DFT (r2SCAN) run on ordered MgTe0.75S0.25 [#25] finished: volume = 30.6 Å³ per atom
DFT (r2SCAN) run on zircon-type LuPO4 finished: magnetic moment = 0.00 μB per atom
DFT (r2SCAN) run on Pb4Au3Cs [#63] finished: magnetic moment = 0.00 μB per atom
DFT (r2SCAN) run on Y2LaGe4 [#71] finished: formation energy = -0.87 eV per atom
derived from AMSET without the carriers' screening of phonons (r²SCAN's bands fitted to HSE06's, with spin-orbit coupling), and from the phonons' Boltzmann equation (r²SCAN+rVV10) run on MgCdTeS [R3m] finished: peak figure of merit with holes at 600 K for the lattice scaled from 300 K = 0.114
DFT (r2SCAN) run on InCo2Gd [#51] finished: volume = 18.4 Å³ per atom
hybrid DFT (HSE06) run on AlZn2AgTe4 [#121] finished: calculated least direct gap = 1.98 eV, density = 5.39 g/cm³, energy above competing phases = 5 meV/atom
DFT (PBEsol) run on double perovskite MoNiBa2O6 [#225], temperature: 300 (remark: without scattering by spins) finished: lattice thermal conductivity in its best direction at 300 K by the Boltzmann equation in PBEsol = 6.05 W/(m K), mean lattice thermal conductivity with one isotope of each element at 300 K by the Boltzmann equation in PBEsol = 6.15 W/(m K), lattice thermal conductivity along a at 300 K by the Boltzmann equation in PBEsol = 6.05 W/(m K), lattice thermal conductivity along b at 300 K by the Boltzmann equation in PBEsol = 6.05 W/(m K), lattice thermal conductivity along c at 300 K by the Boltzmann equation in PBEsol = 6.05 W/(m K)